DFT results

Ag4Cu4Rh [I4/mmm] by PBEsol+DMFT => max. long-lived d moment (PM state) 0.111 μ_B, largest instantaneous d-electron local moment 1.108 μ_B, mass enhancement m*/m 1.099
HfTiZr2O2 [P1] by PBEsol+DMFT => max. long-lived d moment (PM state) 0.088 μ_B, largest instantaneous d-electron local moment 1.514 μ_B, mass enhancement m*/m 1.074